Computed values

monoclinic HfO2 (P21/c), Sr on Hf's site next to a vacancy of O, charge -1, spin 1/2, on the O site with 3 Hf at a mean 2.08 Å, about C1 symmetry, nucleus: Hf with 6 O at 2.05 to 2.18 Å, with the most spin by DD-PBE0 on HSE06 geometries (remark: hardly checked against measurements for such a metal; the orbital term is left out, and may be large; the isotropic part lacks core polarization) => isotropic component of the ¹⁷⁷Hf hyperfine tensor 225 MHz, dipolar ¹⁷⁷Hf hyperfine coupling constant T (A∥ = a_iso + 2T) 14.4 MHz
ordered Hf0.5Zr0.5O2 (Pc), nearest-neighbor V_O–Mg_Hf pair, polar orthorhombic phase, Hf and Zr in alternate (001) planes, charge +1, spin 1/2, on the O site with 2 Hf and 1 Zr at a mean 2.11 Å, about C1 symmetry, nucleus: Hf with 7 O at 2.03 to 2.28 Å, 3.16 Å from the atom with the most spin by PBEsol on HSE06 geometries (remark: this charge is never the stable one; the isotropic part lacks core polarization) => isotropic component of the ¹⁷⁷Hf hyperfine tensor -1.26 MHz, dipolar ¹⁷⁷Hf hyperfine coupling constant T (A∥ = a_iso + 2T) 0.44 MHz
HfSiO4 (I41/amd), F on O's site next to N on O's site, charge +1, spin 1/2, about Cs symmetry, nucleus: Hf with 6 O at 2.05 to 2.24 Å, 1 N at 2.19 Å and 1 F at 2.61 Å, 2.19 Å from the atom with the most spin by HSE06 (remark: the isotropic part lacks core polarization) => isotropic component of the ¹⁷⁷Hf hyperfine tensor -24.1 MHz, dipolar ¹⁷⁷Hf hyperfine coupling constant T (A∥ = a_iso + 2T) -1.29 MHz